First-principles data

crystal; space group; system; theory; remark; E_vac − E_VBM [eV]; measured
rhombohedral Li2NbBiO6; R-3; (11-20) surface, film thickness 5.2 Å; DFT-PBEsol; -; 6.76; -
TiPtSi; F-43m; (110) surface, 10.4 Å film; rev-vdW-DF2; -; 4.36; -
1T-SnSe2; P-3m1; sheet, 2 layers; r²SCAN+rVV10; -; 6.27; -
Cs2NaInCl6; Fm-3m; (110) surface, 7.4 Å film; DFT-PBEsol; -; 6.86; -
trigonal InAl2As3; P3m1; (11-20) surface, film thickness 6.2 Å; DFT-r2SCAN; -; 5.51; -
α-tin monoxide; -; two-dimensional structure, N = 4 layers; DFT-PBEsol; -; 4.29; SnO (P4/nmm): ionisation energy 4.65 eV (film, p-type, measured in air, photoelectron spectroscopy in air)
monoclinic BiSbTe3; P2_1/m; two-dimensional structure, 1-layer; r²SCAN+D3(BJ); -; 5.27; -
Cs2PtI6; Fm-3m; (111) surface, 13.0 Å film; DFT-PBEsol; -; 5.38; -
trigonal GaAlN2; P3m1; (11-20) surface, film thickness 6.3 Å; HSE06@PBE; -; 6.75; -
CuPt-ordered Ga2AsSb; -; (11-20) surface, film thickness 8.3 Å; DFT-PBE; -; 4.59; -
GaAl3AsSb3; R3m; (11-20) surface, 10.8 Å film; r²SCAN+rVV10; -; 5.09; -
tetragonal hafnium titanate (HfTiO4); I-4m2; (100) surface, film thickness 7.7 Å; HSEsol; -; 7.94; -
monoclinic Ge2BiSb3Te8; Pm; two-dimensional structure, 1-layer; DFT (LDA); doubtful; 4.81; -
gallium(II) sulfide (GaS); -; two-dimensional structure; HSE06+D3(BJ); -; 6.72; -
rhombohedral GaAlO3; R3c; (11-20) surface, film thickness 9.8 Å; RPBE; -; 6.89; -
orthorhombic In3PAsSb; Imm2; (100) surface, film thickness 6.5 Å; DFT-HSE06; -; 5.01; -